DFT results

Formula; Case; Method; min. nonbonded d(H···Co), H in adsorbate, Co in surface [angstrom]; Largest change in d(C–H) from the free to the adsorbed molecule [angstrom]
SiMe4 adsorbed on bare Co(0001); non-dissociative adsorption, θ = 1.19 nm⁻²; r2SCAN+rVV10; 2.35; 0.010